At the r²SCAN level, Sr2MgSn8 (space group P4/mmm) shows a ħω_p of 5.69 eV, a square root of the mean-square Fermi velocity of 8.43 ×10⁵ m/s and a figure of merit ρ0λ of 13.9 ×10⁻¹⁶ Ω m². At the r²SCAN+rVV10 level, thallium neodymium samarium selenide (Tl2NdSmSe4) (space group P2/m, #10) shows an average Bader charge of Tl of 0.57 e, an average Bader charge of Nd of 1.86 e, an average Bader charge of Sm of 1.86 e and an average Bader charge of Se of -1.22 e. According to r²SCAN+rVV10 shifted to the HSE06 gap, C5H12ClNO (space group P21/c, #14) has a n (λ = 589 nm, E at 19° to c) of 1.60, a n (E ∥ b, λ = 589 nm) of 1.63 and a refractive index n at 25° from [100] (λ = 589 nm) of 1.66. At the r²SCAN+rVV10 level, lithium barium protactinium selenide (LiBaPaSe3) (space group P21/m, #11) shows a total DOS at the Fermi energy calculated with SOC of 0.12 per eV per atom. At the r²SCAN level, barium palladium indium germanide (BaPdIn2Ge) (space group I4mm, #107) shows a mean Bader basin volume V_Bader of Ba of 26.7 Å^3, a mean Bader basin volume V_Bader of Pd of 24.6 Å^3, a mean Bader basin volume V_Bader of In of 23.7 Å^3 and a mean Bader basin volume V_Bader of Ge of 26.4 Å^3. At the r²SCAN+rVV10 level, tin bismuth antimonide (Sn4BiSb3) (space group Pm-3m, #221) shows a Fermi-level DOS projected onto Sn 5s orbitals (per eV per Sn atom) of 0.12, a Fermi-level DOS projected onto Sn 5p orbitals (per eV per Sn atom) of 0.31, a Fermi-level DOS projected onto Bi 6s orbitals (per eV per Bi atom) of 0.036, a Fermi-level DOS projected onto Bi 6p orbitals (per eV per Bi atom) of 0.39, a Fermi-level DOS projected onto Sb 5s orbitals (per eV per Sb atom) of 0.038 and a Fermi-level DOS projected onto Sb 5p orbitals (per eV per Sb atom) of 0.41. According to r²SCAN+U shifted to the HSE06 gap, WLiP2O7 (space group P21, #4) has a lowest photon energy with direct absorption coefficient α_dir ≥ 1 μm⁻¹ of 4.64 eV, a theoretical absorption onset relative to the band gap of 1.25 eV, a lowest photon energy with direct absorption coefficient α_dir ≥ 10 μm⁻¹ of 6.99 eV, an α_direct at λ = 589 nm of 0.00 per μm and a theoretical maximum power conversion efficiency of a 0.5 μm thick solar cell from direct absorption of 0.0 %. At the r²SCAN level, Zr2Pd3Au intermetallic (space group P4mm, #99) (remark: metallic, and in good metals electrons carry most of the heat) shows a Pugh's ratio B/G of 2.66, a longitudinal sound velocity of 4.74 km s⁻¹, a transverse sound velocity of 2.37 km s⁻¹, a vm of 2.66 km s⁻¹, a Debye temp. of 305 K and a κph,min of 0.78 W/m-K.